Simulation summary

## MnPdTe2 (R3m)
r²SCAN+rVV10 results
states at the Fermi level per eV per atom of its element (Mn 3d): 0.23
states at the Fermi level per eV per atom of its element (Pd 4d): 0.35
states at the Fermi level per eV per atom of its element (Te 5s): 0.010
states at the Fermi level per eV per atom of its element (Te 5p): 0.47

## tetragonal TiNb2Pd (P4mm)
r2SCAN meta-GGA results
states at the Fermi level per eV per atom of its element (Ti 3d): 0.85
states at the Fermi level per eV per atom of its element (Nb 4d): 0.79
states at the Fermi level per eV per atom of its element (Pd 4d): 0.27

## hexagonal Ta2Ni3Zn (P63/mmc)
r2SCAN meta-GGA results
states at the Fermi level per eV per atom of its element (Ta 5d): 1.20
states at the Fermi level per eV per atom of its element (Ni 3d): 0.57
states at the Fermi level per eV per atom of its element (Zn 3d): 0.024

## hexagonal Sn2Mo15S19 (P63/m)
r2SCAN meta-GGA results
states at the Fermi level per eV per atom of its element (Sn 5s): 0.028
states at the Fermi level per eV per atom of its element (Sn 5p): 0.21
states at the Fermi level per eV per atom of its element (Mo 4d): 0.67
states at the Fermi level per eV per atom of its element (S 3p): 0.22

## monoclinic Ca3Au8Ge3 (C2/m)
r2SCAN meta-GGA results
states at the Fermi level per eV per atom of its element (Ca 3d): 0.32
states at the Fermi level per eV per atom of its element (Au 5d): 0.10
states at the Fermi level per eV per atom of its element (Ge 4s): 0.067
states at the Fermi level per eV per atom of its element (Ge 4p): 0.58

## Mn3Ni3Sn2 (R3m)
r2SCAN meta-GGA results
states at the Fermi level per eV per atom of its element (Mn 3d): 0.42
states at the Fermi level per eV per atom of its element (Ni 3d): 0.46
states at the Fermi level per eV per atom of its element (Sn 5s): 0.034
states at the Fermi level per eV per atom of its element (Sn 5p): 0.29

## rhombohedral Pd4PtSn10 (R-3m)
r2SCAN meta-GGA results
states at the Fermi level per eV per atom of its element (Pd 4d): 0.19
states at the Fermi level per eV per atom of its element (Pt 5d): 0.19
states at the Fermi level per eV per atom of its element (Sn 5s): 0.098
states at the Fermi level per eV per atom of its element (Sn 5p): 0.26

## monoclinic Ba8RhN2 (C2/m)
r²SCAN+rVV10 results
states at the Fermi level per eV per atom of its element (Ba 5d): 0.38
states at the Fermi level per eV per atom of its element (Rh 4d): 0.083
states at the Fermi level per eV per atom of its element (N 2p): 0.11

## rhombohedral SrPdCu2Ga4 (R-3m)
r2SCAN meta-GGA results
states at the Fermi level per eV per atom of its element (Sr 4d): 0.36
states at the Fermi level per eV per atom of its element (Pd 4d): 0.24
states at the Fermi level per eV per atom of its element (Cu 3d): 0.096
states at the Fermi level per eV per atom of its element (Ga 4s): 0.044
states at the Fermi level per eV per atom of its element (Ga 4p): 0.35

## Sc3TaMn8 (P1)
r2SCAN meta-GGA results
states at the Fermi level per eV per atom of its element (Sc 3d): 0.71
states at the Fermi level per eV per atom of its element (Ta 5d): 0.99
states at the Fermi level per eV per atom of its element (Mn 3d): 0.55

## orthorhombic YMg2Au (Cmcm)
r2SCAN meta-GGA results
states at the Fermi level per eV per atom of its element (Y 4d): 1.22
states at the Fermi level per eV per atom of its element (Au 5d): 0.046

## cubic Sr2Ca6Pt (Fm-3m)
r2SCAN meta-GGA results
states at the Fermi level per eV per atom of its element (Sr 4d): 0.69
states at the Fermi level per eV per atom of its element (Ca 3d): 0.34
states at the Fermi level per eV per atom of its element (Pt 5d): 0.031

## monoclinic Sr3AuI3 (P21/m)
r²SCAN+rVV10 results
states at the Fermi level per eV per atom of its element (Sr 4d): 0.18
states at the Fermi level per eV per atom of its element (Au 5d): 0.006
states at the Fermi level per eV per atom of its element (I 5p): 0.016

## cubic Sc12Ni6Sn (Im-3)
r2SCAN meta-GGA results
states at the Fermi level per eV per atom of its element (Sc 3d): 1.13
states at the Fermi level per eV per atom of its element (Ni 3d): 0.49
states at the Fermi level per eV per atom of its element (Sn 5s): 0.011
states at the Fermi level per eV per atom of its element (Sn 5p): 0.28

## La2Pd4Ge3Bi (P-4m2)
r2SCAN meta-GGA results
states at the Fermi level per eV per atom of its element (La 5d): 0.79
states at the Fermi level per eV per atom of its element (La 4f): 0.11
states at the Fermi level per eV per atom of its element (Pd 4d): 0.32
states at the Fermi level per eV per atom of its element (Ge 4s): 0.054
states at the Fermi level per eV per atom of its element (Ge 4p): 0.58
states at the Fermi level per eV per atom of its element (Bi 6s): 0.063

## cubic CaLaAgGa (F-43m)
r2SCAN meta-GGA results
states at the Fermi level per eV per atom of its element (Ca 3d): 0.40
states at the Fermi level per eV per atom of its element (La 5d): 0.77
states at the Fermi level per eV per atom of its element (La 4f): 0.13
states at the Fermi level per eV per atom of its element (Ag 4d): 0.076
states at the Fermi level per eV per atom of its element (Ga 4s): 0.027
states at the Fermi level per eV per atom of its element (Ga 4p): 1.10

## orthorhombic Sc11Mg9Ag4 (Cmmm)
r2SCAN meta-GGA results
states at the Fermi level per eV per atom of its element (Sc 3d): 1.29
states at the Fermi level per eV per atom of its element (Ag 4d): 0.041

## orthorhombic FeCo4Zn2 (Cmmm)
r2SCAN meta-GGA results
states at the Fermi level per eV per atom of its element (Fe 3d): 0.43
states at the Fermi level per eV per atom of its element (Co 3d): 0.74
states at the Fermi level per eV per atom of its element (Zn 3d): 0.010

## orthorhombic HfZrRh (Cmcm)
r2SCAN meta-GGA results
states at the Fermi level per eV per atom of its element (Hf 5d): 0.58
states at the Fermi level per eV per atom of its element (Zr 4d): 0.55
states at the Fermi level per eV per atom of its element (Rh 4d): 0.59

## La2Pt6Si (P-3m1)
r2SCAN meta-GGA results
states at the Fermi level per eV per atom of its element (La 5d): 0.27
states at the Fermi level per eV per atom of its element (La 4f): 0.048
states at the Fermi level per eV per atom of its element (Pt 5d): 0.19
states at the Fermi level per eV per atom of its element (Si 3p): 0.40

## tetragonal Sc2Mg2Cu2AuZn (P-4m2)
r2SCAN meta-GGA results
states at the Fermi level per eV per atom of its element (Sc 3d): 1.20
states at the Fermi level per eV per atom of its element (Cu 3d): 0.11
states at the Fermi level per eV per atom of its element (Au 5d): 0.077
states at the Fermi level per eV per atom of its element (Zn 3d): 0.012

## hexagonal Ti5Pt3O (P63/mcm)
r2SCAN meta-GGA results
states at the Fermi level per eV per atom of its element (Ti 3d): 1.17
states at the Fermi level per eV per atom of its element (Pt 5d): 0.28
states at the Fermi level per eV per atom of its element (O 2p): 0.057

## Ba2Zn4In3Al (P-4m2)
r2SCAN meta-GGA results
states at the Fermi level per eV per atom of its element (Ba 5d): 0.59
states at the Fermi level per eV per atom of its element (Zn 3d): 0.011
states at the Fermi level per eV per atom of its element (In 5s): 0.040
states at the Fermi level per eV per atom of its element (In 5p): 0.55
states at the Fermi level per eV per atom of its element (Al 3p): 0.43

## cubic TiFeNiSn (F-43m)
r2SCAN meta-GGA results
states at the Fermi level per eV per atom of its element (Ti 3d): 0.79
states at the Fermi level per eV per atom of its element (Fe 3d): 0.41
states at the Fermi level per eV per atom of its element (Ni 3d): 0.64
states at the Fermi level per eV per atom of its element (Sn 5s): 0.013
states at the Fermi level per eV per atom of its element (Sn 5p): 0.19